Within r²SCAN and r²SCAN+rVV10, zinc indium aluminum selenide (ZnInAlSe$_4$) [I$\bar{4}$] is found to have an ε$_s$ of 9.3.